First-principles data

| crystal | theory | remark | result |
|---|---|---|---|
| 1L-MoxW1−xSe2 (x = 0.75)/1L-HfS2 | r²SCAN+rVV10 with HSE06 band edges | - | CBO (Mo0.75W0.25Se2 − HfS2) 1.09 eV |
| 1L-MoTe2/1L-Bi2Te3 | r²SCAN+rVV10 with HSE06 band edges | unreliable, as it has next to no gap | CBO (MoTe2 − Bi2Te3) 1.25 eV |